{"compound": "rocksalt SrO", "space_group": "Fm-3m", "system": "gap: HSE06, wavelength: 589, thickness: 500", "method": "r2SCAN with independent particles and HSE06's gap, where absorption reaches 1 per μm", "remark": "by direct transitions alone, 0.09 eV above the indirect gap", "photon energy at which the absorption coefficient reaches 1 μm⁻¹ [eV]": 4.89}